Computed values

substitutional H on the Si site 0.6 Å below the Ni-terminated δ-Ni2Si(100) surface, axes b < a < c, H sits at the side of the vacancy, whose formation is included
functional: r²SCAN+rVV10 on rescaled rev-vdW-DF2 geometries
remark: the same calculation in rev-vdW-DF2 missed its lab check on pure metals
E_seg (vs. equivalent site 3.5 Å deep, negative when this site is preferred): 0.19 eV

RuAl (ruthenium aluminide) (Pm-3m, no. 221), Cr_Ru at the unstable stacking fault (USF) of the [001](110) slip system
functional: RPBE on r²SCAN geometries
remark: not checked against measurements; the straight path's top, though a path that relaxes sideways is lower
ΔE_seg at the r2SCAN-preferred site near the fault (not the lowest-energy site in the present method), negative if bound: -0.053 eV

one copper atom incorporated on the aluminum sublattice in the outermost plane of the aluminum-terminated (100) face of NiAl
functional: RPBE on rescaled rev-vdW-DF2 geometries
remark: the same calculation in rev-vdW-DF2 missed its lab check on pure metals
E_seg (vs. equivalent site 5.7 Å deep, negative when this site is preferred): -0.92 eV

Zr in place of one N atom in the top plane of the N-terminated ε-TaN(10-11) surface, Zr relaxes off the site
functional: BEEF-vdW on rescaled rev-vdW-DF2 geometries
remark: the same calculation in rev-vdW-DF2 missed its lab check on pure metals; reference state: metastable, as a structure with a displaced host atom lies over 1 eV lower
E_seg (vs. equivalent site 4.8 Å deep, negative when this site is preferred): -7.89 eV

RhAl (rhodium aluminide) (Pm-3m, no. 221), substitutional Ni on the Al sublattice at an anti-phase boundary on (110), with a shift of 1/2[1-11], after sliding sideways from the ideal structure
functional: PBEsol on r²SCAN geometries
remark: not checked against measurements; this method finds another magnetic state
segregation energy at the site closest to the fault plane (negative = bound): 0.454 eV
E_seg at the most stable site near the fault, negative for binding: 0.287 eV

Br in place of one Ti atom in the top plane of the Si/Ti-terminated C54-TiSi2(131) surface, axes a < b < c, Br relaxes off the site
functional: BEEF-vdW on rescaled rev-vdW-DF2 geometries
remark: the same calculation in rev-vdW-DF2 missed its lab check on pure metals; metastable, as the impurity lies lower away from the site; reference state: a host atom moved far off its site; reference state: metastable, as a structure with a displaced host atom lies lower
E_seg (vs. equivalent site 4.6 Å deep, negative when this site is preferred): -5.36 eV

Pt (platinum) (Fm-3m, no. 225), substitutional Be solute on the Pt site at a coherent (111) twin boundary
functional: PBEsol on r²SCAN geometries
remark: not checked against measurements
segregation energy at the site closest to the fault plane (negative = bound): 0.037 eV
E_seg at the most stable site near the fault, negative for binding: -0.021 eV

HfN (hafnium nitride) (Fm-3m, no. 225), O dopant at an N lattice site, cation-plane coherent TB on (111),
functional: RPBE on r²SCAN geometries
remark: not checked against measurements; the reference site may not be converged
segregation energy at the site closest to the fault plane (negative = bound): -0.067 eV

Os (osmium) (P63/mmc, no. 194), substitutional Fe solute on the Os site at the (0001) deformation fault (I2)
functional: RPBE on r²SCAN geometries
remark: not checked against measurements; this method finds another magnetic state
segregation energy at the site closest to the fault plane (negative = bound): -0.097 eV

BAs (F-43m), Zr on B's site at the coherent twin boundary on (111), a rotation twin, charge +1
functional: PBEsol on rescaled r²SCAN geometries (VASP)
remark: not checked against measurements; uncertain by about 0.005 eV from the potential step across the fault
dopant segregation energy at the site closest to the fault plane, taken from the side of the polar fault with the lower dopant energy, negative values meaning segregation is favored: 0.229 eV
minimum segregation energy over sites near the planar fault, for the side of the polar fault on which the defect has the lower energy, negative if bound to the fault: -0.037 eV